Computed values

Si₃N₄ on (001) silicon, N atom (bonded to 3 Si at 1.77 to 1.81 Å; 1.5 Å from the defect's centre; 1.9 Å into the Si from the interface) at a Si vacancy (charge 0; 2.5 Å into the Si from the interface) in a stack by HSE06 ΔSCF (remark: atoms' shifts narrowly missed their lab check; one small model of the interface; atoms move off their sites) => N 1s core-level shift (CLS) referenced to the same atom in the defect-free cell -0.09 eV
the reaction 5 MoI4(g) + 3 SiHCl3(g) + 3 H2(g) → Mo5Si3(s) + 10 I2(g) + 9 HCl(g) by CCSD(T) with measured sublimation enthalpies and rev-vdW-DF2's formation energy of the solid => ΔH(298 K) of reaction 5.60 eV